silicon (100)-(2×1) with a single hydrogen on each dimer atom, etch step H2O2(g) → H2O (near the surface, with no covalent bond to it) + O (on its neighbour Si and a further Si), with the surface's Si-Si parted (the first reaction of H2O2 near the Si-Si back bond of (*Si)2(*SiH)SiH), surface unit cell of 1.18 nm² by HSE06-D3(BJ)//r2SCAN+rVV10 with a ωB97M-V cluster correction (remark: not checked against measurements) => adsorption energy E_ads prior to reaction, with negative values for exothermic adsorption -0.27 eV, reaction energy with the separated reactants as the zero of energy -5.07 eV